Computed values

With r²SCAN, we obtain for monoclinic Cs<sub>2</sub>SrPb<sub>2</sub>Se<sub>4</sub> (C2/m, no. 12) a shortest Cs–neighbor distance in the first coordination shell of 3.603 Å and a maximum first-shell bond length around cesium of 4.511 Å.